Cu2Sn (space group P4/nmm), In substituting for Sn, 1 in 8; HISS; N(E) within ~0.4 eV of E_F: 0.244 states/eV per atom
Ba2Ga7Sn (space group P-4m2), neutral Ga interstitial, 30-atom cell; DFT-PBEsol; N(E) within ~0.4 eV of E_F: 0.309 states/eV per atom
Y6Ge3Se2Te (space group C2/m), neutral Se vacancy, 36-atom cell; DFT-PBEsol; N(E) within ~0.4 eV of E_F: 0.336 states/eV per atom
Ga2Mg (space group Fd-3m, No. 227); vdW-DF2; N(E) within ~0.4 eV of E_F: 0.543 states/eV per atom